rhombohedral C1 Hf2 N3 Zr2(01-15) in R-3m was studied in DFT-r2SCAN, where its surface energy γ equals 1.93 J m-2.
monoclinic Cd2 Li14 Mg4 Si7 Te28 Zn1(20-1) in Cm was studied in DFT-r2SCAN (remark: perhaps lowered by a distortion), where its surface energy γ equals 0.28 J m-2.
Within DFT-r2SCAN, monoclinic I3 Zn1(10-1) in C2 is found to have a surface energy γ of 0.14 J m-2.
Within DFT-r2SCAN, the (110) surface of HgGa2GeP4 in Pmn21 is found to have a surface energy γ of 0.58 J m-2.
Within DFT-r2SCAN, tetragonal Al2 Ge1 Hf1(112) in I4/mmm is found to have a surface energy γ of 1.09 J m-2.
monoclinic N5 Nd4 Ta1(31-2) in C2/m was studied in DFT-r2SCAN, where its surface energy γ equals 0.79 J m-2.
Within DFT-r2SCAN, tetragonal As1 Sc4 Se3(100) in I4/mmm is found to have a surface energy γ of 0.57 J m-2.
rhombohedral Ag1 Bi5 Te2(10-17) in R3m was studied in r²SCAN+rVV10, where its surface energy γ equals 0.48 J m-2.
Within DFT-r2SCAN, orthorhombic Ga4 N6 Zn3(011) in Pnnm is found to have a surface energy γ of 1.57 J m-2.
Within DFT-r2SCAN, tetragonal Co3 Fe8 Ga1(113) in P4/mmm is found to have a surface energy γ of 2.42 J m-2.
Within DFT-r2SCAN, orthorhombic Al1 As2 Au1 Li2(001) in Pna21 (another termination) (remark: may be polar) is found to have a surface energy γ of 0.56 J m-2.
Within DFT-r2SCAN, monoclinic Os5 Sc1 Zr4(100) in C2/m is found to have a surface energy γ of 2.72 J m-2.